Computed values

Formula	Case	Functional	Remark	Chemical shift ΔEb of the bromine 3d5/2 binding energy relative to bromine bonded to hydrogen in HBr vapour [eV]
bare Cu₂O (111) substrate	Br atom (bonded to Cu of the surface) of reacted HBr (split into Br (on Cu) and H (on O)), at a coverage of 0.81/nm²	PBEsol ΔSCF on r2SCAN+rVV10 geometries	not checked against measurements; another termination may be more stable; the surface is metastable, as it has a lower form; includes a rearrangement of the slab; other products may be lower	-3.73